Simulation summary

According to r2SCAN+rVV10, the etch step (*O)2SiCl2 + HCl(g) + H2O(g) → (*O)SiCl3 + *OH + H2O(g) (HCl breaking the Si-O back bond, with H2O as the proton's relay; once the site has reacted with 1 HCl) on (101) surface of α-cristobalite SiO2 with a single-silanol density of 4.9 nm⁻² (simulation box with 1.63 nm² in-plane area) has a pre-reaction highest occupied energy level of the slab with respect to vacuum of -8.18 eV, a lowest unoccupied level of the slab relative to the vacuum level before reaction of -1.59 eV, a slab HOMO energy vs. vacuum after reaction, with any gas-phase product removed of -7.93 eV and a bottom of the slab's unoccupied states relative to vacuum at the end of the step, with any evolved gas removed of -1.59 eV.

At the r2SCAN+rVV10 level, the etch step (*Si)GeH3 + *Ge-H → *Si + *Ge + GeH4(g) (GeH4 leaving, with a neighbour's H; once the site has reacted with 2 H2) on (2×1) Si0.5Ge0.5(100) with one hydrogen atom chemisorbed on each atom of the surface dimers (reaction site: Ge, initial bonds to H: 1.53, 1.53 and 1.54 Å, to Si: 2.40 Å, bond broken: 2.40 Å, cell area: 1.22 nm²) (remark: its k-points omit Γ, so the gap may be too wide; may include the relief of strain in an etched pit; one random arrangement of the alloy) shows a slab HOMO energy vs. vacuum after reaction, with any gas-phase product removed of -5.17 eV and a bottom of the slab's unoccupied states relative to vacuum at the end of the step, with any evolved gas removed of -4.46 eV.